Computed values

- titanium disilicide (Fddd), Osᵢ migration, cell setting with a < b < c: PBEsol on r2SCAN geometries (remark: not checked against measurements) migration barrier Em (∥ [110]) 0.49 eV, migration energy for three-dimensional diffusion 0.61 eV, solution energy at the highest saddle point, relative to bulk Os 3.59 eV
- titanium (P6₃/mmc), Beᵢ migration: optB86b-vdW on r2SCAN geometries (remark: not checked against measurements; activation energies built on it missed their lab check) migration barrier Em (∥ [001]) 0.45 eV, migration energy for three-dimensional diffusion 0.50 eV
- NbSi2 (P6222), Co migration by the vacancy mechanism, on Si's site, paired with a vacancy of Si: optB86b-vdW on r2SCAN geometries (remark: not checked against measurements; activation energies built on it missed their lab check) migration barrier Em (∥ [001]) 0.72 eV, Em (3D), upper bound 1.05 eV, highest transition-state energy among the impurity hops, referenced to the ground-state impurity–vacancy complex 0.71 eV
- hafnium diboride (P6/mmm), Niᵢ migration: HSE06 on r2SCAN geometries (remark: not checked against measurements; a hybrid on so coarse a k-mesh is unreliable in a metal) barrier to migration parallel to the (001) plane 2.00 eV
- scandium trialuminide (Pm3̄m), osmium diffusion via vacancies, substituting for Al, as a complex with a vacant Al site: RPBE on r2SCAN geometries (remark: not checked against measurements; activation energies built on it missed their lab check) migration energy for three-dimensional diffusion 2.13 eV, highest transition-state energy among the impurity hops, referenced to the ground-state impurity–vacancy complex 2.13 eV
- iridium monosilicide (Pnma), hafnium diffusion via vacancies, Ir sublattice, paired with V_Ir, lattice parameters b < a < c: RPBE on r2SCAN geometries (remark: not checked against measurements; activation energies built on it missed their lab check) migration barrier Em (∥ [010]) 2.54 eV, Em (3D), upper bound 3.16 eV, highest transition-state energy among the impurity hops, referenced to the ground-state impurity–vacancy complex 2.53 eV
- titanium diboride (P6/mmm), bismuth diffusion via vacancies, substituting for Ti, as a complex with a vacant Ti site: optB86b-vdW on r2SCAN geometries (remark: not checked against measurements; an upper bound; activation energies built on it missed their lab check) barrier to migration parallel to the (001) plane 5.55 eV, Em (3D), upper bound 8.64 eV, highest transition-state energy among the impurity hops, referenced to the ground-state impurity–vacancy complex 0.99 eV
- tantalum heminitride (P3̄1m), Sbᵢ migration: RPBE on r2SCAN geometries (remark: not checked against measurements) barrier to migration parallel to the (001) plane 1.21 eV, migration energy for three-dimensional diffusion 2.60 eV, solution energy at the highest saddle point, relative to bulk Sb 10.01 eV
- HfC (Fm-3m), Pt migration by the vacancy mechanism, on C's site, paired with a vacancy of C: r²SCAN (remark: not checked against measurements; activation energies built on it missed their lab check) migration energy for three-dimensional diffusion 4.07 eV, highest transition-state energy among the impurity hops, referenced to the ground-state impurity–vacancy complex 2.05 eV